Simulation summary

| Compound | Space group | System | Functional | Result |
|---|---|---|---|---|
| Al₃PdRh₂Hf₃ | P6̄2m, No. 189 | biaxially strained by -1% in the (0001) plane | r²SCAN | DOS near EF (about ±0.2 eV) 0.414 states/eV per atom; average in-plane stress (tensile positive) -1.368 GPa |
| Sr2Zn4Ga3Sn | P-4m2 | at 6 GPa | r²SCAN | lattice parameter along the a axis 4.238 Å; lattice parameter c 10.78 Å; calculated density 6.560 g/cc; nearest-neighbor distance averaged over all atoms 2.652 Å; shortest Zn–X distance (X in the first shell) 2.429 Å; longest Zn–neighbour distance in the first coordination sphere 2.656 Å |
| C₂H₃AuClN | P2₁/m, No. 11 | at p = 0.5 GPa | M08-SO | calculated smallest direct gap 6.978 eV |
| Cu₂NaKTeSe | P3̄m1, No. 164 | - | r²SCAN | mean atomic volume 24.0 Å^3/atom |